DFT results

GeNNa in P6_3mc
functional: r2SCAN+rVV10
bulk modulus K: 81 GPa

Hf5Sb4 in P6_3/mcm
functional: r²SCAN
bulk modulus K: 118 GPa

CsHf6S32Sc13 in P2/m
functional: r2SCAN+rVV10
bulk modulus K: 23 GPa

NaMg2InTe4 in Pmn21
functional: r2SCAN+rVV10
bulk modulus K: 32 GPa

I2NbSTe in P-1
functional: r2SCAN+rVV10
bulk modulus K: 23 GPa

AuLa2Sb4 in P-4m2
functional: GGA-PBEsol
bulk modulus K: 68 GPa

Au24Cu5K7 in Immm
functional: r²SCAN
bulk modulus K: 76 GPa

BaLa2CdSe5 in I4/mcm
functional: r2SCAN+rVV10
bulk modulus K: 51 GPa

CaNiO3 in Pnma
functional: r2SCAN+U
bulk modulus K: 142 GPa

Cu2N6Re3 in P6_3/mcm
functional: r²SCAN
bulk modulus K: 233 GPa

Ni2P4Ra in Immm
functional: r²SCAN
bulk modulus K: 104 GPa

AlCoY in Pnma
functional: r²SCAN
bulk modulus K: 77 GPa